{"formula": "antipolar o-Hf0.5Zr0.5O2 (100) film (Pbca, freestanding, 6 cation layers thick)", "case": "indexed on a 10.0 × 5.2 × 5.1 Å cell, Hf and Zr in alternate planes, in-plane lattice relaxed, with areas as cut, bare", "xc": "r2SCAN on r2SCAN+rVV10 geometries", "remark": "not checked against measurements", "surface energy σ (mean of both faces) [J m⁻²]": 2.0, "energy with respect to the bulk monoclinic (P21/c) phase [meV per cation]": 582.4, "energy of the parent bulk crystal relative to the bulk monoclinic (P21/c) phase [meV per cation]": 40.9, "magnitude of the vacuum-level step across the film [eV]": 0.00}
{"formula": "antipolar o-ZrO2 (100) film (Pbca, freestanding, 6 cation layers thick)", "case": "Miller indices referred to a 10.1 × 5.3 × 5.1 Å cell, 2 HCl adsorbed per 27 Å² surface cell on each side", "xc": "one-shot HSE06 on r2SCAN+rVV10 orbitals and geometries", "remark": "not checked against measurements", "surface energy σ (mean of both faces, relative to the crystal and free HCl at 0 K) [J m⁻²]": -0.2, "relative energy (references: bulk monoclinic P21/c and free HCl, 0 K) [meV per cation]": 6.6, "energy of the parent bulk crystal relative to the bulk monoclinic (P21/c) phase [meV per cation]": 54.5, "average adsorption energy E_ads per HCl molecule, referenced to the clean slab (negative if favourable) [eV]": -1.609}
{"formula": "isolated slab with 8 metal-atom layers built from bulk P21/c HfO2 in the (-101) orientation", "case": "HCl coverage of 1 per 35 Å² on each side", "xc": "r2SCAN+rVV10", "remark": "not checked against measurements", "surface energy σ (mean of both faces, relative to the crystal and free HCl at 0 K) [J m⁻²]": 0.7, "relative energy (references: bulk monoclinic P21/c and free HCl, 0 K) [meV per cation]": 193.8, "average adsorption energy E_ads per HCl molecule, referenced to the clean slab (negative if favourable) [eV]": -2.455}
{"formula": "free-standing brookite TiO2(001) slab with 6 cation layers", "case": "Miller indices referred to a 9.2 × 5.4 × 5.1 Å cell, 1 H2O adsorbed per 50 Å² surface cell on each side", "xc": "r2SCAN on r2SCAN+rVV10 geometries", "remark": "the same calculation in r2SCAN+rVV10 missed its lab check", "surface energy σ (mean of both faces, relative to the crystal and free H2O at 0 K) [J m⁻²]": 0.7, "average adsorption energy E_ads per H2O molecule, referenced to the clean slab (negative if favourable) [eV]": -1.296}